Calculated properties

WZnN₂ [#187] was studied in B3LYP, where its formation energy equals -0.23 eV per atom.

BiTl₃Hg [#160] was studied in r²SCAN+rVV10, where its volume equals 29.0 Å³ per atom.